monoclinic Sc2WMn3 (space group No. 12); r2SCAN meta-GGA; log moment slope with log volume 1.74; hydrostatic bulk modulus 79.3 GPa
Pu5Ga3 (space group I4/mcm); r2SCAN meta-GGA; density 12.4 g/cm³
hexagonal Y3Fe3Bi (space group No. 176); r2SCAN meta-GGA; magnetisation 0.44 T; spin polarisation at Fermi level -25 %
Ca2Cu4GaGe3 (space group P-4m2); r2SCAN meta-GGA; width of hyperbolic range 0.00 eV; mean interband ε2 from 800 to 2500 nm 26
cubic Er3Cu3Sb4 (space group No. 220); r2SCAN meta-GGA; electrons per atom (filled shells, Er 5d) 2.2; band centre from the valence band top (filled shells, Er 5d) -2.92 eV; electrons per atom (filled shells, Cu 3d) 9.7; band centre from the valence band top (filled shells, Cu 3d) -3.66 eV; electrons per atom (filled shells, Sb 5s) 1.6; band centre from the valence band top (filled shells, Sb 5s) -9.60 eV
cubic Cr (space group No. 229); r2SCAN meta-GGA; states at the Fermi level per eV per atom of its element (Cr 3d) 0.071
Ra2MgAs2 (space group Ibam); r²SCAN+rVV10 shifted to the HSE06 gap; refractive index at 589 nm (along a) 3.35; refractive index at 589 nm (along b) 3.46; refractive index at 589 nm (along c) 3.59
orthorhombic SrPtAgAl5 (space group No. 44); r2SCAN meta-GGA; colour CIELAB (L*) 80; colour CIELAB (a*) -1; colour CIELAB (b*) -4; colour CIELAB (C*) 4
triclinic C4H6O6 (space group No. 2); r²SCAN+rVV10; mean Bader charge (C) 1.13 e; mean Bader charge (H) 0.46 e; mean Bader charge (O) -1.22 e
monoclinic Mg3Pd7As4 (space group No. 12); r2SCAN meta-GGA; nearest neighbours (Pd–As) 2.46 Å; nearest neighbours (Mg–Pd) 2.77 Å; nearest neighbours (Mg–As) 2.78 Å
triclinic Li2C2N8·2H2O (space group No. 2); r²SCAN+rVV10; electrons per atom (filled shells, C 2p) 2.5; band centre from the valence band top (filled shells, C 2p) -5.66 eV; electrons per atom (filled shells, O 2p) 5.1; band centre from the valence band top (filled shells, O 2p) -3.53 eV; electrons per atom (filled shells, N 2p) 3.4; band centre from the valence band top (filled shells, N 2p) -3.48 eV
orthorhombic MoO3 (space group No. 63); r2SCAN meta-GGA; energy above hull 5 meV/atom; cohesive energy 5.60 eV/atom; density 4.18 g/cm³; vs measured: MoO3 (Pnma): density = 4.7 g/cm³ (298 K); MoO3 (orthorhombic, Pnma): cohesive energy = 2136 kJ/mol, or 5.535 eV per atom (atomization energy at 0 K)